When a substitutional Re impurity at the Ti site in antiferrodistortive strontium titanium oxide (charge 0, spin 3/2, about C4h symmetry, nucleus: Ti with 6 O at 1.93 to 1.96 Å, 3.92 Å from the atom with the most spin, mean of 6 alike) is calculated with r²SCAN on HSE06 geometries (remark: hardly checked against measurements for such a metal; much of the isotropic part may be the PAW potential's error; some of the distortion may be the host's own; the orbital term is left out, and may be large; in a test radical the isotropic part was over 25% off the all-electron value), the isotropic ⁴⁷Ti hyperfine coupling a is 0.82 MHz.

When the F-N pair (F_O–N_O) in anatase (titania) (charge +1, spin 1/2, about Cs symmetry, nucleus: Ti with 4 O at 1.81 to 1.98 Å, 1 N at 2.05 Å and 1 F at 2.12 Å, 2.05 Å from the atom with the most spin) is calculated with DD-PBE0 on HSE06 geometries (remark: this charge is never the stable one), the isotropic ⁴⁷Ti hyperfine coupling a is 4.74 MHz, the axial ⁴⁷Ti hyperfine coupling b (A∥ = a + 2b) is 0.48 MHz, the quadrupole coupling eQVzz/h of ⁴⁷Ti is 30.0 MHz and the net spin on the atom (in its Voronoi cell) is 0.009 electrons.

We ran HSE06 on Ti in an interstitial position in Ge (germanium) (at the measured lattice, charge +1, spin 3/2, about Td symmetry, nucleus: Ti with 10 Ge at 2.57 to 2.88 Å, part of the defect and with the most spin) (remark: transition-metal guests' couplings missed their lab check; much of the isotropic part may be the PAW potential's error; the orbital term is left out, and may be large) and found that its isotropic ⁴⁷Ti hyperfine coupling a is 17.9 MHz.

When the Ti-Y pair (Ti_Hf–Y_Hf) in monoclinic hafnium dioxide in P2₁/c (charge 0, spin 1/2, about C1 symmetry, nucleus: Ti with 6 O at 1.84 to 2.15 Å, part of the defect, 2.79 Å from the atom with the most spin) is calculated with r²SCAN on HSE06 geometries (remark: transition-metal guests' couplings missed their lab check; a lower, rearranged state exists; in a test radical the isotropic part was over 25% off the all-electron value), the isotropic ⁴⁷Ti hyperfine coupling a is 2.11 MHz and the axial ⁴⁷Ti hyperfine coupling b (A∥ = a + 2b) is 0.07 MHz.